DFT results

We ran r2SCAN+rVV10 on monoclinic LuIn<sub>4</sub>P<sub>5</sub>S<sub>20</sub> [C2, no. 5] and found that its frequency of the softest optical mode at the Brillouin-zone center is 52 cm^-1, its top of the phonon spectrum at Γ with the LO–TO correction applied is 599 cm^-1 and its mean wavenumber of the polar vibrational modes is 112 cm^-1. We ran r2SCAN on orthorhombic Ba<sub>2</sub>CaGa [Cmcm, no. 63] and found that its volume is 46.2 A^3/atom. We ran PBEsol on rhombohedral HfBH [R-3m, no. 166] and found that its ρ is 11.56 g cm⁻³ and its density of states at the Fermi level is 0.11 per eV per atom. When orthorhombic CuMgAuO<sub>4</sub> [Imma, no. 74] is calculated with r2SCAN, the formation energy from the elements is -1.04 eV atom⁻¹. When EuAg4Sb2 [R-3m] is calculated with r2SCAN, the formation energy from the elements is -0.37 eV atom⁻¹. When monoclinic Nb<sub>2</sub>W<sub>2</sub>Al<sub>11</sub> [C2/m, no. 12] is calculated with PBE, the volume is 15.6 A^3/atom. We ran r2SCAN on rhombohedral LaZnPO [R-3m, no. 166] and found that its volume is 18.5 A^3/atom. When Cd2SeCl2 [I-4m2] is calculated with r2SCAN+rVV10, the formation energy from the elements is -1.07 eV atom⁻¹. When AgZnVO4 [I-4] is calculated with r2SCAN, static, by perturbation theory, the static powder d<sub>eff</sub> is 6.81 pm/V and the largest static nonlinear optical coefficient d for parallel polarisations is 9.30 pm/V. We ran r2SCAN with spin-orbit coupling on chalcopyrite AgAlSe<sub>2</sub> [I-42d, no. 122] and found that its CBM spin splitting (r2SCAN) is 0.000 meV, its r2SCAN Rashba coefficient α<sub>R</sub> at the CBM is 0.03 eV Å and its r2SCAN VBM valley splitting is 0.000 meV. When tetragonal KReO<sub>4</sub> [I4<sub>1</sub>/a, no. 88] (gap: HSE06, wavelength: 589, thickness: 500) is calculated with r2SCAN, the computed Kane energy parameter of the lowest vertical band-to-band transition is 0.00 eV. When cubic RbAlO<sub>2</sub> [Fd-3m, no. 227] is calculated with HSE06, the magnetic moment per atom is 0.00 Bohr magnetons per atom. When cubic Cs<sub>2</sub>PoBr<sub>6</sub> [Fm-3m, no. 225] is calculated with HSE06, the computed VBM–CBM gap is 3.16 eV. When demicheleite-(I) (BiSI) is calculated with DD-r2SCANH with spin-orbit coupling, the bandgap difference (lowest direct − fundamental, DD-r2SCANH) is 0.03 eV. When cubic La<sub>8</sub>Pt [Fm-3m, no. 225] is calculated with r2SCAN, the volume is 37.7 A^3/atom. We ran r2SCAN+rVV10 on BiSn3Se4Br [Cm] and found that its volume is 29.8 A^3/atom. When cubic CaSiH<sub>6</sub> [F-43m, no. 216] is calculated with HSE06, the computed E<sub>g</sub>^dir is 3.70 eV. When hexagonal NaCaAs [P-62m, no. 189] is calculated with r2SCAN, the magnetic moment per atom is 0.00 Bohr magnetons per atom. When trigonal Li<sub>3</sub>S<sub>2</sub> [P-3m1, no. 164] is calculated with r2SCAN, the ρ is 1.68 g cm⁻³, the decomposition energy ΔE<sub>d</sub> (compound minus competing phases) is 78 meV/atom and the cohesive energy E<sub>c</sub> is 3.41 eV atom⁻¹. When triclinic LiCa<sub>3</sub>NbN<sub>4</sub> [P-1, no. 2] is calculated with an independent-particle absorption spectrum (r2SCAN, shifted to HSE06's gap), the refractive-index anisotropy at 589 nm is 0.135, the 589 nm refractive index is 2.43 and the computed optical absorption edge minus bandgap is 0.18 eV. When LiCuO2 [P21/c] is calculated with an optimally tuned hybrid with spin-orbit coupling, the computed VBM–CBM gap is 2.05 eV. We ran r2SCAN on rhombohedral Li<sub>2</sub>PbSnF<sub>6</sub> [R3m, no. 160] and found that its volume is 12.8 A^3/atom. We ran PBE on cubic BaSrCd<sub>2</sub> [Fm-3m, no. 225] and found that its formation energy from the elements is -0.33 eV atom⁻¹. When tetragonal BaAg<sub>2</sub>O<sub>4</sub> [I4<sub>1</sub>/a, no. 88] is calculated with HSE06, the computed VBM–CBM gap is 2.47 eV. We ran r2SCAN+rVV10 on tetragonal Tl<sub>6</sub>SeCl<sub>4</sub> [P4/mnc, no. 128] and found that its magnetic moment per atom is 0.00 Bohr magnetons per atom. When orthorhombic K<sub>3</sub>S<sub>2</sub> [Immm, no. 71] is calculated with HSE06, the computed E<sub>g</sub>^dir is 3.20 eV. When trigonal Hf<sub>3</sub>ZrSn<sub>2</sub>C<sub>2</sub> [P3m1, no. 156] is calculated with r2SCAN, from the optical spectrum, the Drude plasma frequency is 5.00 eV. When orthorhombic Cs<sub>2</sub>InBiH<sub>2</sub> [Imm2, no. 44] (gap: own, wavelength: 589, thickness: 500) is calculated with r2SCAN, the computed optical absorption edge minus bandgap is 0.11 eV, the computed Kane energy parameter of the lowest vertical band-to-band transition is 0.27 eV, the polarization anisotropy of the absorption onset is 0.47 eV, the optical absorption coefficient α at 589 nm is 13.68 per μm, the theoretical maximum solar cell efficiency for a film 500 nm thick is 28.8 % and the 589 nm refractive index is 3.30. When orthorhombic Ga [Cmcm, no. 63] is calculated with r2SCAN, the magnetic moment per atom is 0.00 Bohr magnetons per atom. When hexagonal CaRhCuZn<sub>3</sub> [P-6m2, no. 187] is calculated with r2SCAN, the ρ is 6.79 g cm⁻³, the cohesive energy E<sub>c</sub> is 3.02 eV atom⁻¹ and the density of states at the Fermi level is 0.367 per eV per atom. When CaP [Fm-3m] (wavelength: 800, thickness: 10) is calculated with PBEsol, from the optical spectrum, the Drude plasma frequency is 4.39 eV. When LiAuGa [P63/mmc] is calculated with PBEsol, the PBEsol orientation-averaged coefficient of linear thermal expansion α at 300 K in the full quasiharmonic approximation is 24.8 10⁻⁶/K, the PBEsol percentage of the other modes' thermal expansion cancelled at 300 K by phonons that stiffen on expansion is 0.0 % and the PBEsol Bα² (bulk modulus B at 0 K, mean linear CTE α at 300 K) is 32.7 J/(m³ K²).